Computed values

formula & space group & theory & shear sound speed (polycrystalline) [km s⁻¹] & Debye temperature from elastic wave velocities [K] \\
\hline
ScInGa2B4N8 & C2 & PET-OMat-S (machine-learned potential) & 4.737 & 755.5 \\